Simulation summary

According to SG4, monoclinic TiSiGe (space group Pm) has an energy of mixing from TiSi2 and TiGe2 in the Cmcm structure of 22.47 meV/atom.
According to SG4, monoclinic Ti4Si5Ge3 (space group Cm) has an energy of mixing from TiSi2 and TiGe2 in the Cmcm structure of 16.82 meV/atom.